MACE-MPA-0 (machine-learned potential) predicts that Rh3RuZr2Hf2 in Cm has an energy relative to the Amm2 ordering with 40% unlike pairs of 15.03 meV per atom.